[SCAN] Pd2B [P63/mmc] (remark: doubtful: it includes the strain energy of another functional's geometry): E_f = -0.2 eV atom⁻¹
[hybrid DFT (HSE06)] TiNbGa2As2 [P4mm]: E_f = -0.5 eV atom⁻¹
[PET-OMat-S (machine-learned potential)] Cd5Se4Te [Immm]: E_f = -0.4 eV atom⁻¹
[vdW-DF2] WAlO4 [P21/c] (remark: doubtful: it includes the strain energy of another functional's geometry): E_f = -2.7 eV atom⁻¹
[PET-MAD-S 1.6 (machine-learned potential)] Zn5Pb2S4Se3 [R3m]: E_f = -0.8 eV atom⁻¹
[rev-vdW-DF2] PdPtSn2S6 [Cm]: E_f = -0.4 eV atom⁻¹
[DFT-PBEsol] Ag12Zn3Sn [P4/mmm]: E_f = 0.0 eV atom⁻¹
[PET-OMAD-S (machine-learned potential)] Zn2Ag2Sr3Sb4 [P-3m1]: E_f = -0.6 eV atom⁻¹
[MS0] C26H26Br2N2Te3 [P-1] (remark: doubtful: it includes the strain energy of another functional's geometry): E_f = 0.0 eV atom⁻¹
[DFT (LDA)] Al2CuCoAg2Ti2 [P-4m2]: E_f = -0.2 eV atom⁻¹
[DFT (r2SCAN)] Al2B2P3As [P3m1]: E_f = -0.2 eV atom⁻¹
[PET-OMat-S (machine-learned potential)] SnMg2SiN4 [Aem2]: E_f = -0.7 eV atom⁻¹